{"compound": "Pt2Cu", "space_group": "Pnma", "system": "(001) surface, 12.2 Å film", "method": "r2SCAN meta-GGA", "mean nearest-neighbor separation [angstrom]": 2.603, "slab thickness d between the centres of the outermost atoms [angstrom]": 10.60, "separation of the closest pair of atoms [angstrom]": 2.565}